DFT results

When the MgNaAs (1 0 0) surface (P4/nmm) (outermost layer half a plane of MgNaAs, subsurface MgNaAs, from the bulk band edges) is calculated with DFT-HSE06, the ionization potential is 4.5 eV.

When the SnLa₂O₅ (1 0 1) surface (Pnma) (outermost layer SnO₂, subsurface LaO₂, from the bulk band edges) is calculated with DFT-r2SCAN, the ionization potential is 5.9 eV.

When the (101) surface of Gd2S3-type Y2O3 (Pnma) (ending in Y over O, from the bulk band edges) is calculated with DFT-HSE06, the ionization potential is 5.3 eV.

When the CuN₂H₆Br (1 1 0) surface (C2/c) (outermost layer 2 H, subsurface Br, from the bulk band edges) is calculated with r2SCAN+rVV10, the ionization potential is 4.6 eV.

We ran DFT-r2SCAN on the CrMnCuO₄ (0 0 1) surface (Imma) (outermost layer Cu, subsurface Mn₂O₄, from the bulk band edges) and found that its ionization potential is 4.6 eV.

When the (011) surface of CrVMoO7 (P-1) (ending in O over O, V and O, from the bulk band edges) is calculated with r2SCAN+U, the ionization potential is 8.3 eV.

When the TaSr₃NaO₆ (01-12) surface (R-3c) (outermost layer half a plane of NaSr, subsurface O, from the bulk band edges) is calculated with DFT-r2SCAN, the ionization potential is 3.2 eV.

When the cubic perovskite cesium strontium fluoride (2 1 0) surface (outermost layer half a plane of CsF, subsurface SrF₂, from the bulk band edges) is calculated with DFT-r2SCAN, the ionization potential is 6.9 eV.